First-principles data

[HSE06] BaPdAs (P-6m2, no. 187), (11-20) slab, 10.8 Å film: theoretical band gap = 0.00 eV
[LDA] La4YGa5 (P4/mmm, no. 123), (101) slab, 3.6 Å film: density of states N(E) averaged over approximately EF ± 0.2 eV = 1.326 states/eV per atom
[optPBE-vdW] Zr3FeCu (C2/m), (100) surface, 15.7 Å film: density of states N(E) averaged over approximately EF ± 0.2 eV = 1.035 states/eV per atom
[PBEsol] Ba2Se3 (I41md, no. 109), substitutional As impurity at the Se site (5-fold site), 1 in 18 (remark: doubtful: it relaxed to a cell whose proportions differ from the given one's by over 8%): net magnetic moment of the simulation cell (spin only) = 1 μB, maximum site-projected spin moment = 0.281 μB
[r2SCAN] MgP2 (Pna21): cell parameter a = 9.832 Å, cell parameter along the b axis = 5.362 Å, c-axis lattice parameter = 5.230 Å, crystal density = 2.078 g cm⁻³, mean nearest-neighbor separation = 2.290 Å, avg. distance from P to its 2 NNs = 2.187 Å
[mBEEF] InCrO3 (R-3, no. 148), (10-11) slab, 8.6 Å film (remark: doubtful: it includes the strain energy of another functional's geometry): surface energy per unit area = 1.68 J/m2
[rVV10] Ge3S2I2 (C2/m, no. 12) (remark: without LO-TO splitting): highest optical phonon frequency at Γ = 248 cm-1
[r2SCAN] Ba2CaPd3Bi4 (P-4m2): cell parameter a = 4.865 Å, c-axis lattice parameter = 12.14 Å
[LDA] Ba2PN3 (P-1, no. 2), (001) slab, 12.5 Å film: theoretical band gap = 1.70 eV
[r2SCAN] AuCu5 (P-62m, no. 189), neutral Cu vacancy (next to 3 Au and 9 Cu), 36-atom cell: average displacement of first-nearest-neighbor atoms away from the defect site = -0.018 Å, largest atomic shift in the host crystal = 0.144 Å
[r2SCAN] Mg3Y3Rh2Zn (P31m, no. 157), substitutional Hf impurity at the Y site, 1 in 9: density of states N(E) averaged over approximately EF ± 0.4 eV = 0.628 states/eV per atom
[r2SCAN+SOC] TiSi2 (P3212, no. 153), substitutional Bi impurity at the Ti site, 1 in 9 (remark: doubtful: it includes the strain energy of another functional's geometry): substitution energy E_sub = 5.74 eV